Calculated properties

Calculations on a sheet of MoSeTe in Pnnm (2 layers) with r²SCAN+D3(BJ) yield a conduction band minimum below the vacuum level of 3.87 eV.

Calculations on the (110) facet of ZnBr2 (zinc dibromide) in #122 (10.2 Å film) with DFT (LDA) yield a conduction band minimum below the vacuum level of 4.11 eV.